Q: What does rev-vdW-DF2//r2SCAN+rVV10 give for a rearranged form of bare β-Si3N4(0001), after replacing 2 N by 3 O at 1.3 places per nm² (1.50 nm² cell) (remark: a rebuilt layer, which a real surface needn't reach)?
A: The shift of the vacuum level from the unmodified surface (against the potential deep in the slab) is 0.08 eV.

Task: estimate the r2SCAN+rVV10 result for H-adsorbed Si(111) (θ = 2.6 H/nm², clean starting surface: 2×2 with adatoms and rest atoms) (1.53 nm² cell) (remark: a rebuilt layer, which a real surface needn't reach; this method missed its lab check on level shifts).
Answer: shift of the vacuum level from the unmodified surface (against the potential deep in the slab) -0.23 eV

Q: What does RPBE//r2SCAN+rVV10 give for wurtzite ZnO(0001), hydroxylated (5.6 bridging OH nm⁻²), after HCl uptake of 7.4 nm⁻² (1.08 nm² cell) (remark: a rebuilt layer, which a real surface needn't reach; the polar slab has an unscreened field)?
A: The shift of the vacuum level from the unmodified surface (against the potential deep in the slab) is 2.48 eV.

Q: What does RPBE//r2SCAN+rVV10 give for structurally rearranged OH-functionalized amorphous InGaZnO4 that has adsorbed 1.7 HF molecules per square nanometer (1.16 nm² cell) (remark: a rebuilt layer, which a real surface needn't reach; one patch of a glass that a learned potential made)?
A: The shift of the vacuum level from the unmodified surface (against the potential deep in the slab) is 0.03 eV.